DFT results

At the HSE06 hybrid DFT level, CaSrBr2 [R-3m, #166] (+3% uniaxial strain along [1-100], other dimensions held) shows a calculated VBM–CBM gap of 0.00 eV.